Computed values

- the reaction RhHF5* + H* → RhF5* + H2* on Al/Rh-terminated RhAl(110): RPBE//rev-vdW-DF2 (remark: this method puts whole depositions too far uphill; the surface itself rearranges) reaction energy with each species adsorbed separately -1.34 eV
- hydroxylated anatase TiO2(001) at a terminal OH coverage of 4.7 nm⁻², O atom (in C9H21O3Ti; bonded to C and Ti; accepting an H bond from O; one of 3 alike) of the adsorbed product of the step O-H* + Ti(OiPr)4 → O-Ti(OiPr)3* + iPrOH, adsorbate coverage of 0.78 per nm²: r²SCAN ΔSCF on r²SCAN+rVV10 geometries (remark: its lab check passed, but had no case like this; the real surface's full reconstruction is left out; the product may have lower forms) O 1s binding energy (referenced to the vacuum level of the adsorbate-free surface, calibrated to one measured line) 536.22 eV, O 1s chemical shift referenced to the substrate's own O 1s line 0.57 eV, initial-state contribution to the O 1s core-level shift relative to the substrate peak -0.45 eV, final-state term of ΔEB(O 1s) relative to the substrate peak 1.02 eV
- gas-phase fragmentation of (CF3)2CO⁺ to F⁺ and neutral CF3C(O)CF2, parent molecule: hexafluoroacetone: ωB97M-V//ωB97X-D3(BJ) (remark: not checked against measurements) dissociation energy (T = 0 K) 10.93 eV
- proton-transfer transition state of the gas-phase ligand exchange TiI4 + CH3CH(CH3)OH → Ti(CH3CH(CH3)O)I3 + HI, singlet pathway: ωB97X-D3(BJ) absolute value of the imaginary frequency 957 1/cm, sum of Hirshfeld atomic charges Σq over the fragment from reactant 1 -0.10 e
- regular homopolar Si-Si bond near the Si4O5N2/Si(001) interface, 0.1 Å into the amorphous Si4O5N2 from interface 2, total charge 0, reaction: Si-Si + H2 → Si-H + H-Si: r²SCAN (remark: one path at one site in one model; not checked against measurements) reaction energy (negative = exothermic) 1.11 eV
- HfCp(NMe2)3 adsorbed on bare Ge(100), with buckled dimers (p(2×2)), coverage 0.78 per nm², intact: RPBE-D3//r²SCAN+rVV10 (remark: the same calculation in r2SCAN+rVV10 missed its lab check; partly dissociated, with a bond stretched by over 18%) adsorption energy (negative if bound) -1.16 eV
- the gas-phase ligand exchange WF6 + SiH2Cl2 → WHF5 + SiHCl2F: transition-state theory with Eckart tunneling on r²SCAN-D4//ωB97X-D3(BJ) (remark: not checked against measurements) log₁₀ of the second-order rate constant (cm³ molecule⁻¹ s⁻¹) in the infinite-pressure limit at 100 °C -28.3, log₁₀ of the second-order rate constant (cm³ molecule⁻¹ s⁻¹) in the infinite-pressure limit at 200 °C -25.4, log₁₀ of the second-order rate constant (cm³ molecule⁻¹ s⁻¹) in the infinite-pressure limit at 300 °C -23.5, log₁₀ of the second-order rate constant (cm³ molecule⁻¹ s⁻¹) in the infinite-pressure limit at 400 °C -22.1
- Zr(NMe2)4 adsorbed on hydroxylated α-Al2O3(0001), with 15.3 bridging OH per nm², intact molecule, surface coverage 0.73 nm^-2: r²SCAN+rVV10 surface deformation energy 0.45 eV, adsorbate preparation energy 0.98 eV, adsorbate-surface interaction energy E_int at the adsorbed geometry -2.93 eV, non-local van der Waals contribution to the adsorption energy -0.91 eV
- cubic Al (aluminum) [Fm-3m, no. 225], random distribution of P on the Al sublattice, 2.9 for every 100 atomic sites of the perfect crystal: PBEsol r.m.s. atomic displacement √⟨u²⟩ relative to the lattice sites 0.06 Å, largest principal strain against the perfect crystal at equal volume (in any cell, uncertain by up to 2 points) 1.5 %
- am-Ga2O3, Ga atom (bonded to 5 O at 1.89 to 1.95 Å), no defects, quench #1: LAK on r²SCAN geometries (remark: such values missed their lab check; a learned potential made the glass) ⁷¹Ga quadrupole coupling constant (C_Q) 12.5 MHz
- isolated Pd adatom on H-passivated Si(111) with one H per top-layer Si atom, surface reaction allowed: PBEsol (remark: the same calculation in r2SCAN+rVV10 missed its lab check; it reacts with the surface, and a lower structure may well be missing) binding energy relative to the free atom (positive = bound) 3.86 eV
- surface reaction CH3CH2CHC_ads → CH3CHCHC_ads + H_ads on single-crystal Ru(10-15): rev-vdW-DF2 TS C···H distance (bond cleavage) 1.47 Å, magnitude of the imaginary vibrational wavenumber at the saddle point, slab kept rigid 779 1/cm, net atomic Bader charges summed over the adsorbate in the transition state -0.69 e, ZPE correction to Ea,fwd -0.13 eV
- a-In–Ga–Zn–O with cation ratio In:Ga:Zn = 3:2:1, O atom (of a hydroxyl; neighbours Ga at 2.05 Å (which has 6 O), In at 2.26 Å (5 O), In at 2.54 Å (5 O); H at 0.984 Å; 0.98 Å from the defect) at interstitial H (charge +1; as a hydroxyl; nearest metals Ga at 2.4 Å, In at 2.6 Å, Zn at 2.6 Å, Ga at 2.8 Å and In at 3.1 Å): HSE06 ΔSCF on r²SCAN geometries (remark: a learned potential made the glass; without the cell's charged background, about 0.2 eV higher per unit of positive charge) O 1s core-level binding energy shift relative to the O average in the defect-free film 1.22 eV
- monoclinic hafnium oxide, Si atom occupying a Hf lattice site neighboring an interstitial F atom, charge -1, C1 symmetry, atom: the defect's F, with 1 Si and 7 O as neighbours: r²SCAN Einstein frequency along the stiffest axis (all other atoms fixed) 817 1/cm, Einstein wavenumber along the intermediate principal axis (all other atoms fixed) 368 1/cm, ν̃_E (softest axis, all other atoms fixed) 360 1/cm
- Pca2_1 ZrO2 (110) slab in vacuum (8 cation layers), c-axis polarization, substitution of 2 F for one O on both sides of the slab (1 per side, cell area 37 Å²): r²SCAN+rVV10 (remark: not checked against measurements) relative polar displacement (film center/bulk, along P_bulk) 88 %, magnitude of the in-plane cation–anion polar displacement at the film center 0.254 Å, out-of-plane polar displacement of cations relative to anions at the film centre (magnitude) 0.000 Å
- gas-phase electron–NbOBr collision process yielding the NbBr⁺ fragment ion, a neutral O atom and 2 free electrons: ωB97M-V//ωB97X-D3(BJ) (remark: not checked against measurements) thermochemical reaction threshold ΔE(0 K) 14.54 eV